Simulation summary

At the r2SCAN+rVV10 level, a free-standing (-111) film of 2 cation layers cut from monoclinic (P21/c) HfO2 (with 4 × (O replaced by 2 F) on each face per 44 Å² cell) (remark: not checked against measurements; it may have no barrier to the lower form; only metastable) shows a mean bond length of surface oxygen with 3 cation neighbours of 2.05 angstrom, an average Bader charge of surface O_3c of -1.27 e, a mean bond length of surface oxygen with 4 cation neighbours of 2.20 angstrom and an average Bader charge of surface O_4c of -1.34 e.

According to r2SCAN+rVV10, a slab model of the orthorhombic Pca21 ZrO₂ (111) surface (free-standing, 2 cation layers) ([001] polar axis, fluorine replacing oxygen 2 for 1, 4 O replaced per 46 Å² on each face, face polarity from the unrelaxed cut) (remark: not checked against measurements; the film left that phase as it relaxed, and what it became depends on the search; the phase may yet survive in DFT) has a mean d(M–O_3c) at the P⁺ surface of 2.09 angstrom and an average q_Bader of O bound to 3 cations (P+ face) of -1.28 e.